{"compound": "ZnMgO2", "space_group": "#6", "system": "substitutional copper impurity at the magnesium site (site 3 of 3), 1 of 6 replaced", "method": "PBE+U", "total spin moment m_s of the cell [μ_B]": 1, "largest single-site spin moment (m_max) [μ_B]": 0.703}
{"compound": "chalcopyrite Ga2PAs", "space_group": "#122", "system": "(110)-oriented surface, film thickness 17.7 Å", "method": "HSE06@PBE", "IP [eV]": 5.47}